| crystal | case | functional | remark | segregation energy from its most stable site in bulk Cu (negative if bound) (most stable site) [eV] |
|---|---|---|---|---|
| Ru at the Σ9 (114)[11̄0] symmetric tilt grain boundary in fcc Cu | 0.92 solute atoms per nm² | DFT (PBEsol) | the same calculation in r2SCAN missed its lab check; a lower structure may exist | -0.22 |